initially adsorbate-free p(2×2) buckled-dimer Si0.5Ge0.5(100), bearing 3.3 adsorbed Cl atoms per nm², removal of one surface atom as GeCl4(g), 1.23 nm² surface cell by r2SCAN+rVV10 (remark: not checked against measurements; an upper bound; one random arrangement of the alloy) → removal energy (at the easiest site found, with any ligands taken from the surface) 6.75 eV
amorphous In-Ga-Zn oxide (In:Ga:Zn = 2:1:3), O atom (of a hydroxyl; neighbours In at 2.15 Å (which has 6 O), In at 2.17 Å (5 O), In at 2.40 Å (6 O); H at 0.994 Å; 0.99 Å from the defect) at interstitial H (charge +1; as a hydroxyl; nearest metals In at 2.6 Å, Ga at 2.6 Å, In at 2.7 Å, In at 3.1 Å and In at 3.2 Å) by r2SCAN with half a core hole (remark: such values missed their lab check; a learned potential made the glass; includes a lasting rearrangement of the glass) → shift of the onset of the O K-edge absorption (relative to the same atom without the defect) 1.92 eV, shift of the centroid of the O K-edge absorption (relative to the same atom without the defect) 1.62 eV
hydroxylated α-Al2O3(0001), with 5.1 terminal OH and 5.1 bridging OH per nm², reaction O-H* + WF6 → O-WF5* + HF (first ligand exchange), 1.37 nm² cell by transition-state theory on rev-vdW-DF2//r2SCAN+rVV10 (remark: r2SCAN+rVV10 missed its lab check on barriers; a lower path may exist) → log10 of the rate of crossing the barrier in s⁻¹ (from the gas at 1 Torr, per free site, 100 °C) 1.1, log10 of the rate of crossing the barrier in s⁻¹ (from the gas at 1 Torr, per free site, 200 °C) 1.0, log10 of the rate of crossing the barrier in s⁻¹ (from the gas at 1 Torr, per free site, 300 °C) 0.9, log10 of the rate of crossing the barrier in s⁻¹ (from the gas at 1 Torr, per free site, 400 °C) 0.9, log10 of the rate constant of crossing the barrier in s⁻¹ (from the adsorbed state, 100 °C) 4.0, log10 of the rate constant of crossing the barrier in s⁻¹ (from the adsorbed state, 200 °C) 5.9
bare Co(0001) surface, surface Co atom (bonded to 9 Co, and to 2 Si of the adsorbate; 0.1 Å above the adsorbate-free surface's top heavy atom) beside intact adsorbed Si2H6, adsorbed at an areal density of 1.19/nm² by r2SCAN+rVV10 (remark: partly dissociated, with a bond stretched by over 18%; at best metastable, as a reacted form is lower) → shortest bond length Co-Co 2.44 Å, longest bond length Co-Co 2.56 Å, bond length Co-Si (to the adsorbate) 2.23 Å
Si–N bond scission by NH4⁺/HF2⁻ in water for the Si(NH2)(OH)2-NHSiH3 cluster model of silicon nitride, 3 additional explicit water molecules, 1 M preassociated etchant, associative pathway by ωB97M-V/SMD//B3LYP-D4 (remark: this method missed its lab check) → Gibbs energy of the reactant complex relative to the separated reactants (25 °C) -0.3 kJ/mol, Gibbs energy of the first transition state relative to the separated reactants (Si-F forms, 25 °C) 23.8 kJ/mol, Gibbs energy of the first intermediate relative to the separated reactants (adduct, 25 °C) -30.9 kJ/mol, Gibbs energy of the second transition state relative to the separated reactants (H transfer, 25 °C) 21.5 kJ/mol, Gibbs energy of the second intermediate relative to the separated reactants (adduct, 25 °C) -7.5 kJ/mol, Gibbs energy of the third transition state relative to the separated reactants (H transfer, 25 °C) 9.0 kJ/mol
amorphous In-Zn oxide (In:Zn = 2:1), Zn atom (bonded to 4 O; 3.60 Å from the defect) at an O vacancy holding two H (charge +2; as one H on metal and a hydroxyl; the missing O was bonded to 2 In and 2 Zn; nearest metals Zn at 2.2 Å, In at 2.2 Å, Zn at 2.3 Å, In at 2.6 Å and In at 2.9 Å) by LAK on r2SCAN geometries (remark: such values missed their lab check; a learned potential made the glass; includes a lasting rearrangement of the glass) → quadrupole coupling C_Q of ⁶⁷Zn 7.6 MHz
vacancy-compensated Ho-doped HfO2 in the antipolar Pbca structure, 12.5% Ho on cation sites, 3.12% V_O on O sites, fully relaxed, single Hf28Ho4O62 SQS by r2SCAN+rVV10 → effective coordination number of Ho 6.7, mean bond length of Ho 2.283 Å, effective coordination number of Hf 6.6, mean bond length of Hf 2.126 Å, effective coordination number of O 3.4, mean bond length of O 2.137 Å
decomposition of surface-bound Ir(CH2CHCH2)3 to surface-bound Ir(CH2CHCH2)2(CH2CCH2) and H on Ir(211) with 2.2 coadsorbed CH2CHCH2 per nm², surface cell area 1.82 nm² by RPBE//rev-vdW-DF2 → energy of the transition state relative to the gas-phase reactant 2.04 eV, energy of the transition state less that on the clean surface, both relative to the gas 3.43 eV
elementary step *SiH3I → *SiH2I + *H on the Ni/Si-terminated (010) facet of NiSi in the cell setting with b < a < c by rev-vdW-DF2 (remark: this method missed its lab check; it probably has a faster way to split) → activation barrier from the adsorbed reactant 0.07 eV, energy of the transition state relative to the gas-phase reactant -1.10 eV
4H-silicon carbide, Si-site Re (Re_Si), 4H polytype, charge +1, spin 1, on the quasi-cubic site of Si, about C3v symmetry, nucleus: Si with 4 C at 1.88 to 1.90 Å, 3.16 Å from the atom with the most spin, mean of 9 alike by HSE06 (remark: the isotropic part lacks core polarization) → isotropic ²⁹Si hyperfine coupling a -24.4 MHz, axial ²⁹Si hyperfine coupling b (A∥ = a + 2b) -2.18 MHz
Al(N(CH3)2)(iPr-amd) adsorbed on Al/Cu-terminated θ-CuAl2(101), iPr-amd: N,N'-diisopropylacetamidinate by rev-vdW-DF2 → longest C-N bond length within the adsorbate 1.48 Å
iridium monosilicide (IrSi) in Pnma, Si-site Li (Li_Si) by optB86b-vdW on r2SCAN geometries (remark: not checked against measurements) → solution energy (against bulk Li and bulk Si) 1.86 eV
non-crystalline Si3N4 with surface concentrations [NH2] = 4.3 nm⁻² and [NH] = 4.3 nm⁻², etch step (*N)2SiF2 + HF(g) + HF(g) → (*N)SiF3 + *NH + HF(g) (HF breaking the Si-N back bond, with a second HF as the proton's relay; once the site has reacted with 1 HF), Si center, neighbors before reaction F (1.59 Å), F (1.61 Å), N (1.73 Å) and N (1.75 Å), scission of the 1.73 Å bond, 1.16 nm² cell by transition-state theory on RPBE//r2SCAN+rVV10 (remark: r2SCAN+rVV10 missed its lab check on barriers; a higher saddle may lie on the way; a proton is already shared or passed in the adsorbed state; its edge-sharing tetrahedra may be unusually reactive; one patch of a glass that a learned potential made; one site of one small amorphous model; the surface is metastable, as it has a lower form) → log10 of the rate constant of crossing the barrier in s⁻¹ (from the adsorbed state, 25 °C) -14.7, log10 of the rate constant of crossing the barrier in s⁻¹ (from the adsorbed state, 250 °C) -3.0, log10 of the rate constant of crossing the barrier in s⁻¹ (from the adsorbed state, 600 °C) 3.2
Al(CH3CH(CH2)CH3)2Cl/Ni2Al3(10-11) (Al-terminated) by optB88-vdW//rev-vdW-DF2 (remark: the same calculation in rev-vdW-DF2 missed its lab check) → adsorption energy (negative if bound) -2.12 eV, formation energy (against Al(s), CH4(g), HCl(g) and H2(g)) 1.65 eV
amorphous In-Ga-Zn-O (In:Ga:Zn = 3:1:1), O atom (bonded to 4 In; 3.43 Å from the defect) at interstitial H (charge -1; as a hydroxyl; nearest metals In at 2.6 Å, Zn at 2.8 Å, In at 2.8 Å, In at 2.9 Å and In at 3.0 Å) by r²SCAN (remark: not checked against measurements; a learned potential made the glass; it may ionize in a larger cell; metals trap two of the electrons, and in HSE06 such forms are almost never as stable as charge +1; includes a lasting rearrangement of the glass; without the cell's charged background, about 0.2 eV higher per unit of positive charge; with the core hole its sign may differ) → initial-state O 1s binding-energy shift (relative to its element's mean in the defect-free film) -0.09 eV, initial-state O 1s binding-energy shift (relative to the same atom without the defect) -0.12 eV
amorphous In-Ga oxide (In:Ga = 1:1), O atom (bonded to 3 Ga; 3.72 Å from the defect) at an O vacancy with one H 3.7 Å away (charge -1; as H on metal; the missing O was bonded to 1 In and 2 Ga; the metals nearest to the vacant site are In at 1.5 Å, In at 2.0 Å, In at 2.4 Å, In at 3.3 Å and Ga at 3.3 Å) by r²SCAN (remark: such values missed their lab check; a learned potential made the glass; it may ionize in a larger cell; metals trap two of the electrons, and in HSE06 such forms are almost never as stable as charge +1) → quadrupole coupling C_Q of ¹⁷O 5.77 MHz, field-gradient asymmetry η 0.53